Calculated properties

Crystal	Symmetry	Functional	Result
RaSrGdBiO$_6$	C2/c	DFT-r2SCAN	field gradient Vzz (Gd) -5.08 ×10²¹ V/m²; field gradient's asymmetry (Gd) 0.42; quadrupole coupling size (Gd) 156 MHz; highest NQR line (Gd) 80.3 MHz; field gradient Vzz (Bi) -4.56 ×10²¹ V/m²; field gradient's asymmetry (Bi) 0.05
La3SnO	C2/m	r²SCAN+rVV10	field gradient Vzz (Sn) -8.03 ×10²¹ V/m²; field gradient's asymmetry (Sn) 0.18; field gradient Vzz (O) -1.62 ×10²¹ V/m²; field gradient's asymmetry (O) 0.99; quadrupole coupling size (O) 1.00 MHz; highest NQR line (O) 0.265 MHz
Zr12RhIn3	P4/mmm	DFT-r2SCAN	field gradient Vzz (Rh) 3.15 ×10²¹ V/m²; field gradient's asymmetry (Rh) 0.00
MgAlO(PO4)	P21/c	DFT-r2SCAN	field gradient Vzz (Mg) 1.78 ×10²¹ V/m²; field gradient's asymmetry (Mg) 0.78; quadrupole coupling size (Mg) 8.57 MHz; highest NQR line (Mg) 2.35 MHz; field gradient Vzz (Al) 1.54 ×10²¹ V/m²; field gradient's asymmetry (Al) 0.57
BaAg3Si	P4/nmm	DFT-r2SCAN	field gradient Vzz (Ba) -0.79 ×10²¹ V/m²; field gradient's asymmetry (Ba) 0.00; quadrupole coupling size (Ba) 4.49 MHz; highest NQR line (Ba) 2.24 MHz; field gradient Vzz (Si) 2.18 ×10²¹ V/m²; field gradient's asymmetry (Si) 0.00
Co$_3$PdN	Pm$\bar{3}$m	DFT-r2SCAN	field gradient Vzz (Co) -1.48 ×10²¹ V/m²; field gradient's asymmetry (Co) 0.00; quadrupole coupling size (Co) 15.0 MHz; highest NQR line (Co) 3.22 MHz; field gradient Vzz (Pd) 0.00 ×10²¹ V/m²; field gradient Vzz (N) 0.00 ×10²¹ V/m²
rhenium(IV) bromide	C2/m	r²SCAN+rVV10	field gradient Vzz (Re) -29.3 ×10²¹ V/m²; field gradient's asymmetry (Re) 0.35; quadrupole coupling size (Re) 1375 MHz; highest NQR line (Re) 403 MHz
Mn(SO4)2	C2/m	r²SCAN+U+rVV10	field gradient Vzz (Mn) -1.91 ×10²¹ V/m²; field gradient's asymmetry (Mn) 0.24; quadrupole coupling size (Mn) 15.3 MHz; highest NQR line (Mn) 4.53 MHz; field gradient Vzz (S) -5.16 ×10²¹ V/m²; field gradient's asymmetry (S) 0.00
Ca2SnGe	Amm2	DFT-r2SCAN	field gradient Vzz (Sn) -19.0 ×10²¹ V/m²; field gradient's asymmetry (Sn) 0.56; field gradient Vzz (Ge) -10.5 ×10²¹ V/m²; field gradient's asymmetry (Ge) 0.41; quadrupole coupling size (Ge) 49.6 MHz; highest NQR line (Ge) 8.15 MHz
SnCuAg2Se3S	Cm	r²SCAN+rVV10	field gradient Vzz (Ag) -4.93 ×10²¹ V/m²; field gradient's asymmetry (Ag) 0.63; field gradient Vzz (Cu) 1.47 ×10²¹ V/m²; field gradient's asymmetry (Cu) 0.78; quadrupole coupling size (Cu) 7.80 MHz; highest NQR line (Cu) 4.27 MHz
Ti$_8$MoSb$_2$	Immm	DFT-r2SCAN	field gradient Vzz (Mo) -16.1 ×10²¹ V/m²; field gradient's asymmetry (Mo) 0.07; quadrupole coupling size (Mo) 8.56 MHz; highest NQR line (Mo) 2.56 MHz; field gradient Vzz (Sb) 4.19 ×10²¹ V/m²; field gradient's asymmetry (Sb) 0.70
Hf3CuBi	C2/m	DFT-r2SCAN	field gradient Vzz (Cu) -3.33 ×10²¹ V/m²; field gradient's asymmetry (Cu) 0.20; quadrupole coupling size (Cu) 17.7 MHz; highest NQR line (Cu) 8.91 MHz; field gradient Vzz (Bi) -17.4 ×10²¹ V/m²; field gradient's asymmetry (Bi) 0.55
SrNi$_2$Al$_3$	Cmcm	DFT-r2SCAN	field gradient Vzz (Sr) -5.05 ×10²¹ V/m²; field gradient's asymmetry (Sr) 0.39; quadrupole coupling size (Sr) 37.2 MHz; highest NQR line (Sr) 6.13 MHz; field gradient Vzz (Ni) -2.12 ×10²¹ V/m²; field gradient's asymmetry (Ni) 0.71
Rb$_4$PbO$_3$	Pbca	DFT-r2SCAN	field gradient Vzz (Pb) -25.9 ×10²¹ V/m²; field gradient's asymmetry (Pb) 0.10
Ni$_5$PdPt$_6$	Cmmm	DFT-r2SCAN	field gradient Vzz (Pd) -1.62 ×10²¹ V/m²; field gradient's asymmetry (Pd) 0.20; quadrupole coupling size (Pd) 25.8 MHz; highest NQR line (Pd) 7.69 MHz
Ba$_2$CeUS$_6$	P2$_1$/c	r²SCAN+rVV10	field gradient Vzz (Ba) -4.75 ×10²¹ V/m²; field gradient's asymmetry (Ba) 0.05; quadrupole coupling size (Ba) 27.1 MHz; highest NQR line (Ba) 13.6 MHz